Computed values

rhombohedral Li3CaMnN3 (space group R-3) | r2SCAN | ρ 3.04 g/cm3 | energy above the lowest-energy combination of other phases -32 meV/atom | cohesive energy per atom 3.86 eV/atom
perovskite CaCrO3 | PBE | ρ 4.38 g/cm3 | cohesive energy per atom 5.48 eV/atom | electronic DOS g(EF) 0.61 per eV per atom
Rb2VO3 (space group Cmcm) | r2SCAN+U | ρ 4.39 g/cm3 | energy above the lowest-energy combination of other phases 20 meV/atom
Ca5(O2)4Cl2 (space group C2) | r2SCAN | ρ 2.83 g/cm3 | energy above the lowest-energy combination of other phases 30 meV/atom | cohesive energy per atom 4.63 eV/atom
monoclinic TlNbO4 (space group C2/c) | r2SCAN+rVV10 | ρ 8.17 g/cm3 | energy above the lowest-energy combination of other phases 45 meV/atom | cohesive energy per atom 5.47 eV/atom
trigonal BiGeTe3 (space group P-31m) | r2SCAN+D4 | ρ 6.40 g/cm3 | energy above the lowest-energy combination of other phases -33 meV/atom
tetragonal ThRh2P2 (space group P4/nmm) | r2SCAN | ρ 9.92 g/cm3 | energy above the lowest-energy combination of other phases -29 meV/atom | cohesive energy per atom 5.97 eV/atom | electronic DOS g(EF) 0.28 per eV per atom
tetragonal Cu2CdHfSe4 (space group I-42m) | r2SCAN | ρ 6.26 g/cm3 | energy above the lowest-energy combination of other phases 104 meV/atom | cohesive energy per atom 3.90 eV/atom
tetragonal Cs3Ag2Te6 (space group I4/mmm), without spin polarization | r2SCAN+rVV10 | ρ 5.62 g/cm3 | cohesive energy per atom 2.79 eV/atom | electronic DOS g(EF) 0.391 per eV per atom
tetragonal Ba2OTe (space group I4/mcm) | r2SCAN+rVV10 | ρ 5.63 g/cm3 | energy above the lowest-energy combination of other phases 204 meV/atom | cohesive energy per atom 4.77 eV/atom
ThCr2Si2-type SrCo2Si2 | PBE | ρ 5.23 g/cm3 | energy above the lowest-energy combination of other phases -1 meV/atom | cohesive energy per atom 4.68 eV/atom | electronic DOS g(EF) 0.38 per eV per atom
cubic barium hexafluorohafnate (space group Fm-3m) | r2SCAN | ρ 3.66 g/cm3 | cohesive energy per atom 5.83 eV/atom
cubic CaBe6 (space group Pm-3m) | PBE | ρ 1.33 g/cm3 | energy above the lowest-energy combination of other phases 903 meV/atom | cohesive energy per atom 2.66 eV/atom | electronic DOS g(EF) 0.57 per eV per atom
hexagonal thallium(I) iodide (space group P63/mmc) | r2SCAN | ρ 6.29 g/cm3 | energy above the lowest-energy combination of other phases 26 meV/atom | cohesive energy per atom 2.40 eV/atom [measured: TlI (Cmcm): cohesive energy 2.1 eV per atom; TlI (yellow rhombic, Cmcm): density 7.1 g/cm³]
monoclinic CrCoSiP (space group P21) | r2SCAN | ρ 6.22 g/cm3 | cohesive energy per atom 4.35 eV/atom | electronic DOS g(EF) 0.17 per eV per atom
LiCr2RuO6 (space group R3) | r2SCAN | ρ 5.26 g/cm3 | energy above the lowest-energy combination of other phases 50 meV/atom | cohesive energy per atom 5.13 eV/atom